| compound | symmetry | case | functional | remark | solute-vacancy binding energy (positive if they attract) [eV] |
|---|---|---|---|---|---|
| OsAl | Pm-3m | vacancy-mediated Mo diffusion, starting from Mo on Os's site and a vacancy of Os, whose lowest pair has Mo moved to Al's site | PBEsol on r2SCAN geometries | not checked against measurements; the host rearranges differently round the pair and the lone vacancy | 0.43 |